Computed values

We ran optB88-vdW//rev-vdW-DF2 on the reaction CH2NH2* → CHNH2* + H* on Si-terminated HfSi(210) (axes b < c < a) (remark: the same calculation in rev-vdW-DF2 missed its lab check) and found that its transition-state energy relative to the adsorbed reactant is 0.84 eV. We ran DFT-PBEsol on Ge-alloyed polar Pca2₁ ZrO$_{2}$ with Ge on 6.25% of cation sites ((001) film at +2% biaxial strain, one quasi-random Zr30Ge2O64 cell, single domain, axis 1 the long one and 3 along the polarization as counted from fluorite) (remark: not checked against measurements) and found that its d$_{33}$,eff of a clamped film along the film normal is -7.00 pm/V.